an isolated pair of neutral H and Cs atoms, lowest electronic state found, spin-unrestricted / scalar-relativistic Hartree-Fock (remark: unlike r2SCAN's) / net number of unpaired spins (0.2 Å apart): 0.00 / net number of unpaired spins (0.25 Å apart): 2 / net number of unpaired spins (0.7 Å apart): 2 / net number of unpaired spins (0.8 Å apart): 2 / net number of unpaired spins (1.2 Å apart): 2
atomic F on O-precovered Ir(111) (7.8 O/nm²), lateral cell area: 1.03 nm² / rev-vdW-DF2 / shortest bond from adsorbate F to surface Ir: 1.96 Å
α-quartz SiO2, defect pair of a B-on-Si substitution and a Mg-on-Si substitution, charge 0, spin 1/2, about C1 symmetry, nucleus: Mg with 4 O at 1.82 to 2.25 Å, part of the defect, 2.12 Å from the atom with the most spin / r²SCAN on HSE06 geometries / quadrupole coupling eQVzz/h of ²⁵Mg: -25.2 MHz / net spin on the atom (in its Voronoi cell): -0.003 electrons
amorphous In-Zn-O with In:Zn = 2:1, O atom (bonded to 4 In; 2.82 Å from the defect) at an O vacancy holding one H (charge -1; as H on metal; the missing O was bonded to 3 In; nearest metals In at 1.5 Å, In at 2.1 Å, In at 2.4 Å, Zn at 2.4 Å and In at 3.6 Å) / r2SCAN (remark: not checked against measurements; a learned potential made the glass; it may ionize in a larger cell; metals trap two of the electrons, and in HSE06 such forms are almost never as stable as charge +1; includes a lasting rearrangement of the glass; without the cell's charged background, about 0.2 eV higher per unit of positive charge; with the core hole its sign may differ) / initial-state O 1s binding-energy shift (relative to its element's mean in the defect-free film): -0.27 eV / initial-state O 1s binding-energy shift (relative to the same atom without the defect): -0.40 eV
Nb impurity replacing Hf at the 180° DW on (100) in the polar o-phase (Pca2_1) of HfO2, tetragonal mode in phase across the wall, in-register polar layers, +1 charge state, defect position (0, 0, 0) in nonpolar parent cell units, one defect every 51 Å² of wall / LDA on r²SCAN+rVV10 geometries (remark: not checked against measurements; the fixed cell favours places midway through a step; uncorrected for its images' field, which can attract the wall) / binding energy to the wall (positive if they attract): 0.065 eV
gas-phase reaction ZnCl(OPh) → ZnCl + OPh / CCSD(T)//PBE0-D3(BJ) (remark: not checked against measurements) / bond dissociation enthalpy at 298 K: 301.9 kJ/mol
amorphous In-Zn oxide (In:Zn = 1:1), O atom (of a hydroxyl; neighbours Zn at 2.04 Å (which has 4 O), Zn at 2.05 Å (4 O), In at 2.24 Å (6 O); H at 0.970 Å; 0.97 Å from the defect) at interstitial H (charge +1; as a hydroxyl; nearest metals Zn at 2.5 Å, Zn at 2.5 Å, In at 2.8 Å, In at 2.9 Å and In at 3.1 Å), 1 eV broadening, energy scale calibrated to ZnO's measured peak / LAK with a full core hole on r²SCAN geometries (remark: such values missed their lab check; a learned potential made the glass) / onset of the O K-edge absorption (where the cross-section reaches 0.25 Mb): 533.48 eV / centroid of the O K-edge absorption (over 528 to 548 eV): 539.33 eV / peak energy of the O K-edge absorption (1st of 3 peaks): 536.1 eV / peak energy of the O K-edge absorption (2nd of 3 peaks): 538.3 eV / peak energy of the O K-edge absorption (3rd of 3 peaks): 545.2 eV
H_O defect, a single H in place of O, in a-InGaZnO4, average of 4 sites, each surrounded by 3 In + 1 Zn / HSE06 (remark: a learned potential made the glass; not checked against measurements; the RPA puts such levels lower in energy; leaves out sites that trap nothing; some of its traps are shallow in r2SCAN, and may ionise in a larger cell) / transition level below conduction band (+1/-1): -0.64 eV / transition level below conduction band (+1/-1, after any downhill hop at each charge): -0.80 eV
gas-phase reaction InEt2(hmds) → InEt(hmds) + Et, hmds: bis(trimethylsilyl)amido / PBE0-D3(BJ) (remark: not checked against measurements) / bond dissociation enthalpy at 298 K: 230.2 kJ/mol / reaction entropy at 298 K and 1 bar: 197 J/(mol K)
alpha-Ti in P6_3/mmc, substitutional Mo / PBEsol (remark: this method missed its lab check) / change in formation energy at a hydrostatic volume change of -1.5%: -22 meV / change in formation energy at a hydrostatic volume change of +1.5%: 23 meV / change in formation energy at -2% biaxial strain in the (001) plane: -48 meV / change in formation energy at +2% biaxial strain in the (001) plane: -19 meV / change in formation energy at -1% strain under uniaxial stress along [100] in the most favourable orientation: -43 meV / change in formation energy at +1% strain under uniaxial stress along [100] in the most favourable orientation: -71 meV
CO_ads → C_ads + O_ads on Mo(110) (C precoverage = 8.9 nm⁻²), lateral cell area: 1.12 nm² / r²SCAN+rVV10//rev-vdW-DF2 (remark: the same calculation in rev-vdW-DF2 missed its lab check on clean surfaces' barriers; the layer has a lower arrangement that the search missed; the surface itself rearranges; the layer rearranges into a higher form than its reference, and a lower one may exist; may include a further rebuilding of the surface) / energy of the transition state less that on the clean surface, both relative to the gas: -0.39 eV
reaction Ti(CH3CH(CH3)O)2(NH3)* → Ti(CH3CH(CH3)O)2* + NH3* on N/Ti-terminated TiN(100) / optB88-vdW//rev-vdW-DF2 (remark: this method puts whole depositions too far uphill) / reaction energy (each species adsorbed separately): -0.01 eV
Ni in Fm-3m, S adatom on the (111) surface, unreconstructed vicinal (332), close-packed B-type steps (triangular microfacet), terrace width 11.3 Å, one S per 7.3 Å of step length, S in an fcc site at the step, bound to 2 step-edge and 1 terrace Ni / PBEsol / magnetic moment of S: 0.1 μB
gas-phase reaction BCl2(NHtBu) → BCl2(NH2) + Me2C=CH2 / transition-state theory on ωB97M(2)//PBE0-D3(BJ) (remark: not checked against measurements) / log10 of the high-pressure rate constant in s⁻¹ (200 °C): -19.2 / log10 of the high-pressure rate constant in s⁻¹ (300 °C): -13.3 / log10 of the high-pressure rate constant in s⁻¹ (400 °C): -9.1
B replacing one Ni atom at a depth of 4.4 Å in Ni-terminated δ-Ni2Si(100), indexed with b < a < c / BEEF-vdW on rescaled rev-vdW-DF2 geometries (remark: the same calculation in rev-vdW-DF2 missed its lab check on pure metals; the clean slab may be magnetic) / substitution energy (B taken from gaseous BH3 minus 3/2 H2, Ni returned to ferromagnetic solid Ni): 1.81 eV
the gas-phase reaction GaH2(OtBu) → GaH2(OH) + Me2C=CH2 / CCSD(T)//PBE0-D3(BJ) (remark: not checked against measurements) / activation enthalpy at 298 K (one step): 253.2 kJ/mol
gaseous Ta(SiH3)F4, name: tetrafluoro(silyl)tantalum / binary-encounter-Bethe (BEB) theory on Hartree-Fock orbitals with an ωB97M-V threshold (remark: not checked against measurements; Hartree-Fock's electronic state may differ from DFT's) / total electron-impact ionization cross section at 100 eV: 10.7 Å² / total electron-impact ionization cross section at 200 eV: 9.36 Å² / total electron-impact ionization cross section at 500 eV: 5.97 Å² / total electron-impact ionization cross section at 1000 eV: 3.75 Å²
pristine NiAl(110), Ga atom (bonded to 3 C, and to Ni and 2 Al of the surface) of intact adsorbed GaEt3, coverage 1.08 × 10¹⁴ cm⁻² / r²SCAN ΔSCF on r²SCAN+rVV10 geometries (remark: its lab check passed, but had no case like this; its calibration, in a metal, may not carry over; at best metastable, as a reacted form is lower) / core-level Ga 2p3/2 binding energy (from the Fermi level, calibrated to one measured line): 1115.97 eV
an O vacancy in amorphous In-Ga-Zn oxide (In:Ga:Zn = 4:2:3), 168-atom sample no. 5, Fermi level at the conduction band minimum, against ½O2 / HSE06 (remark: a learned potential made the glass; not checked against measurements) / formation energy at the most stable site (charge +2): 1.91 eV / formation energy at the most stable site (charge 0): 2.46 eV
wurtzite Al0.67Sc0.33N alloyed with B at 8.33% of the cation sites, (0001) film, -1% epitaxial strain, one Al28Sc16B4N48 SQS supercell / PBEsol (remark: not checked against measurements) / lattice constant a: 3.219 Å / lattice constant c: 4.962 Å
a free-standing (110) film of 3 cation layers cut from rutile (P42/mnm) TiO2, bare / one-shot HSE06 on r²SCAN+rVV10 orbitals and geometries (remark: not checked against measurements; these methods wrongly put other TiO2 phases below rutile) / energy relative to the bulk rutile (P42/mnm) phase: 329.4 meV per cation
zinc-blende GaP, H interstitial, at the lowest point of the migration energy curve / PBEsol (remark: not checked against measurements) / lowest principal value of the elastic dipole (positive if it expands the crystal) (charge +1, Fermi level at the valence band top): 4.9 eV / middle principal value of the elastic dipole (positive if it expands the crystal) (charge +1, Fermi level at the valence band top): 4.9 eV / highest principal value of the elastic dipole (positive if it expands the crystal) (charge +1, Fermi level at the valence band top): 9.1 eV
acid hydrolysis of the Si–O bond in the SiO2 cluster model Si(OH)2F-OSiH3 by aqueous H3O⁺, 1 further explicit water, etchant at 1 mol/L, associative path / r²SCAN-D4/SMD//B3LYP-D4 (remark: this method missed its lab check; with so few waters the separated reactants lie too high, so the etchant seems too reactive) / Gibbs energy of the reactant complex relative to the separated reactants (25 °C): 24.3 kJ/mol / Gibbs energy of the intermediate relative to the separated reactants (adduct, 25 °C): 79.0 kJ/mol / Gibbs energy of the product complex relative to the separated reactants (25 °C): 50.1 kJ/mol
C11b WSi2(110) / 4 atomic planes of hcp Ru(0001) / C11b WSi2(110) junction, ordered bottom → top, 1:3:1 lateral supercell, strained ≤2.5%, close-packed directions in parallel / r²SCAN + Landauer transport (remark: this method missed its lab check on sharp joins of pure metals; an idealized interface; sensitive to the cell, as the crystal has few channels; a lower structure may exist) / specific resistance: 11.7 fΩ m² / mean electron reflection probability: 60.4 % / Landauer conductance per area: 0.05182 ×10¹⁵ S/m²
P occupying a lattice site of Si with additional H near the interface between a film of SiO2 and its Si(001) substrate, 3.7 Å from interface 1 on the Si side / HISS (remark: one site in one model; not checked against measurements) / passivation reaction energy (negative if exothermic) exchanging atoms with H2 molecules (Fermi level at mid-gap of Si): 0.97 eV
defect-free freestanding 1H-MoS2 monolayer with one Ar atom on it / r²SCAN+rVV10 / zero-point correction to the energy relative to the free gas (at the transition state for passing through): 0.060 eV
reaction Ru(cymene)(tmm)(g) + 28 N2O(g) → Ru(s) + 14 CO2(g) + 10 H2(g) + 28 N2(g), cymene: p-cymene, tmm: trimethylenemethane / optB88-vdW//rev-vdW-DF2 (remark: this method missed its lab check, putting depositions too far uphill) / electronic reaction energy: -65.03 eV / reaction free energy with each gas at 1 bar (200 °C): -83.35 eV / reaction free energy with each gas at 1 bar (300 °C): -86.53 eV / reaction free energy with each gas at 1 bar (400 °C): -89.79 eV
cleavage of the Ge–Ge bond in Ge(GeH3)(OH)2-GeH3 (Ge cluster model) by HCl in aqueous solution, 3 extra explicit H2O, [preassociated etchant] = 1 M, direct route, no adduct / PBE0-D3(BJ)/SMD//B3LYP-D4 (remark: this method missed its lab check; the change with temperature is unreliable; ωB97M-V's barriers for Ge and SiGe are far above those from measured etch rates) / log10 of the Eyring rate per bond in s⁻¹ (80 °C, 1 mol/L of preassociated etchant): -6.8
the gas-phase dissociative ionization e⁻ + WCp(CO)(NO) → WCp(NO) + CO⁺ + 2 e⁻ / ωB97M-V//ωB97X-D3(BJ) (remark: not checked against measurements; the double hybrid and the other functionals disagree; a ground state's spin is unsure; spin-contaminated) / thermochemical threshold energy at 0 K: 16.47 eV
hydrogenated amorphous silicon nitride (SiN:H) with 20% H (modelled as Si44N62H26), reaction Si-H + HBr → Si-Br + H2 of one molecule with one Si-H bond, at one 1.47 Å bond picked for a low transition state, with the attacked Si bonded to 1 H and 3 N, and the leaving H to 1 Si / rev-vdW-DF2 on r²SCAN+rVV10 geometries (remark: the same calculation in r2SCAN+rVV10 missed its lab check on reaction energies; the glass is a bond-switching model; the molecule splits at another bond first) / reaction energy (from the free gas and the empty glass, with the by-product removed to the gas, negative if favourable): -0.01 eV
atomic Mo incorporated interstitially in silicon-rich a-SiN:H ([H] = 13 at.%), averaged over the lowest-energy site in each cell / HSE06 on r²SCAN geometries (remark: not checked against measurements; the glass is a bond-switching model; charge or spin leaves the guest in some cells; inside a band) / transition level above valence band (+4/+3): -1.21 eV / transition level above valence band (+3/+2): -0.16 eV
dissociation of SiFBr3 into SiFBr2 and Br in the gas phase / ωB97M-V//ωB97X-D3(BJ) (remark: not checked against measurements) / bond dissociation energy at 0 K: 3.92 eV